* Co4Fe3 (Cm): r2SCAN average Bader charge of Fe 0.17 e, average Bader charge of Co -0.13 e
* PbNaK2F6 (P21/c): r2SCAN E_hull 56 meV per atom, cohesive energy (E_coh) 3.79 eV/atom, ρ 4.18 g/cm^3, energy of formation including the spin-orbit interaction -2.667 eV/atom
* Rb3OBr (Pnma): r²SCAN+rVV10 shifted to the HSE06 gap computed excess of the optical onset over the energy gap 0.29 eV, direct absorption edge (α = 10 μm⁻¹) 4.19 eV, direct contribution to the absorption coefficient at 589 nm 0.00 per μm, photovoltaic efficiency limit of a 0.5 μm film from direct optical transitions 8.0 %
* TiMnLiO4 (C2/c): r²SCAN+U mean Li Bader volume 3.3 Å^3, mean Mn Bader volume 7.9 Å^3, mean Ti Bader volume 6.8 Å^3, mean O Bader volume 14.0 Å^3
* TaFeCoNi (Pmmm): r2SCAN N(E_F) with SOC 0.33 per eV per atom, binding energy per atom relative to free atoms (SOC included) 5.44 eV/atom
* Fe2PbKCl8 (P1): HSE06 maximum absolute site-projected moment within Fe spheres 3.94 μB, maximum absolute site-projected moment within Cl spheres 0.14 μB
* ThCu3Cs2F12 (C2): r²SCAN+U heat of formation -2.85 eV/atom
* SrSeO3 (P21/c): r²SCAN+rVV10 heat of formation -2.04 eV/atom; vs experiment: SrSeO3 (phase not stated): formation enthalpy -250.4 kcal/mol (298 K)